Compound & Space group & Case & Functional & Remark & Result & experimental value \\
\hline
C20H17N3O3 & P1, triclinic & under 2 GPa & MGGAC & doubtful & hole mass (harmonic mean over directions) 6.528 m_e & - \\
WSe2 & P-6m2, hexagonal & under 2 GPa & LDA & - & computed smallest direct gap 1.770 eV & WSe2 (2H, P63/mmc) at ambient pressure: smallest direct gap 1.73 eV \\
Ga7N6Sb & R3m & - & PET-OMat-S (machine-learned potential) & - & lowest optical phonon at the zone centre (negative if imaginary) 27.75 cm⁻¹ & - \\
CaBi2O6 & P-31m & +1% biaxial strain in the (10-10) plane, other dimensions held & r2SCAN & - & hole mass (harmonic mean over directions) 3.686 m_e; energy relative to the unstrained cell 1.400 meV/atom; mean in-plane stress, positive in tension 1.887 GPa & - \\
LaLuO3 & R-3c, rhombohedral & - & HSE06 & - & computed band gap 5.67 eV & LaLuO3 (perovskite, Pnma): optical gap 5.6 eV \\
Y4Au2InGa & R-3m, rhombohedral & - & PET-OMat-S (machine-learned potential) & - & formation energy -0.70 eV per atom & - \\
Ag10Au2In3Ga & Pmmm, orthorhombic & at the lattice parameters of Ag10Au2In3Bi & r2SCAN & doubtful & density of states within about 0.4 eV of the Fermi level 0.356 states/eV per atom & - \\
Lu2Re2C3 & C2/m, monoclinic & - & r2SCAN & - & density 13.08 g/cm³; mean distance to the nearest neighbour 2.105 Å; lattice constant a 11.02 Å; lattice constant b 3.223 Å; lattice constant c 5.647 Å; β of the conventional cell 106.4 ° & - \\